Computed values

Compound & Space group & lab value & Theory & Result \\
\hline
CsCl-type SrS & - & - & r2SCAN meta-GGA & elastic constant (C11) 161 GPa; elastic constant (C12) 4.1 GPa; elastic constant (C44) 7.7 GPa \\
potassium sodium lead fluoride (KNa2PbF8) & P2/m, #10 & - & r2SCAN meta-GGA & electrons per atom (filled shells, F 2p) 5.6; band centre from the valence band top (filled shells, F 2p) -1.05 eV \\
zirconium titanium indium nitride (Zr2TiInN) & P4/mmm, #123 & - & r2SCAN meta-GGA & resistivity times mean free path along worst axis 46.0 ×10⁻¹⁶ Ω m² \\
C12H22N2O3S & Pc, #7 & - & r²SCAN+rVV10 shifted to the HSE06 gap & onset of direct absorption at 1 per μm 4.64 eV; theoretical onset above band gap 0.02 eV; onset of direct absorption at 10 per μm 4.64 eV; direct absorption at 589 nm 0.00 per μm; efficiency of an ideal solar cell 0.5 μm thick by direct absorption 0.0 % \\
ScNb3S6 & P6322 & - & r²SCAN with spin–orbit coupling & valence spin splitting 0.00 meV; conduction spin splitting 0.00 meV; conduction spin splitting coefficient α 0.07 eV Å \\
potassium barium niobium oxide (KBa2Nb3O10) & P4/mmm, #123 & - & r2SCAN meta-GGA & formation energy -3.0 eV/atom \\
La2Mg3Pd2 intermetallic & C2/m, #12 & - & r2SCAN meta-GGA & volume 24 Å³/atom \\
K4Ce3PuS8 & R-3m & - & r²SCAN+rVV10 shifted to the HSE06 gap & refractive index at 589 nm (across c) 2.17; refractive index at 589 nm (along c) 2.00 \\
ScMgNi intermetallic & Cmcm, #63 & - & r2SCAN meta-GGA & wavelength (dip in reflectance) 400 nm; reflectance (dip in reflectance) 49 % \\
TiSnS2 & P3m1 & - & r²SCAN+rVV10 & mean Bader charge (Ti) 1.76 e; mean Bader charge (Sn) 0.43 e; mean Bader charge (S) -1.09 e \\
C10H17N3PbS2 & P-1, #2 & - & r²SCAN+rVV10 & electron mass (at 7° from [1−1−1]) 0.49 m_e; electron mass (at 20° from [11−1]) 1.6 m_e; electron mass (at 7° from [1−11]) 1.9 m_e \\
Rb2Ga2As2O7 & P-3m1, #164 & - & r²SCAN shifted to the HSE06 gap & refractive index at long wavelengths 1.69; electronic permittivity 2.86; refractive index at 589 nm 1.72; birefringence at long wavelengths 0.045; birefringence at 589 nm 0.051; Abbe number 37 \\
Sr2Fe3Sb(PO4)6 & R3, #146 & - & r²SCAN+U & electron density of states mass 9.9 m_e; effective density of conduction states at 300 K 7.9e+20 per cm³; distance to the next conduction band of its spin 0.01 eV; distance to the conduction bottom of the other spin 0.11 eV; hole mass 8.0 m_e; hole density of states mass 6.2 m_e \\
Ca2NiAl3 intermetallic & R-3m, #166 & - & r2SCAN meta-GGA & mean Bader charge (Ca) 1.27 e; mean Bader charge (Ni) -1.33 e; mean Bader charge (Al) -0.40 e \\
potassium cerium iodide (K2CeI6) & R-3, #148 & - & r²SCAN+rVV10 & distance to the next valence band 0.00 eV \\
zinc vanadium oxide (ZnV2O4) & I41/a, #88 & ZnV2O4 (phase not stated): ordered moment = 0.8 μB (for V, 4.2 K) & HSE06 hybrid DFT & sizes of the largest moments within atomic spheres (V) 1.52 μB \\